The reaction HfCp(OMe)3 → C8H13HfO3* + H* (by C-H scission; HfCp(OMe)3 = (cyclopentadienyl)trimethoxohafnium) on Cu(111) (clean surface) (cell footprint 0.88 nm²) was studied in r²SCAN+rVV10 (remark: crowded by its periodic images), where its d_TS(C–H) of the bond cleaved in the reaction equals 1.66 Å and its lower limit on the imaginary-mode wavenumber at the TS equals 668 cm-1.

Within r²SCAN+rVV10, the reaction IMe → C5H7N2* + H* (by C-H scission; IMe = 1,3-dimethylimidazol-2-ylidene) on W(110) (clean surface) (cell footprint 1.13 nm²) is found to have a d_TS(C–H) of the bond cleaved in the reaction of 1.48 Å, a lower limit on the imaginary-mode wavenumber at the TS of 1194 cm-1 and a ΔZPE‡ relative to the separated reactants of -0.21 eV.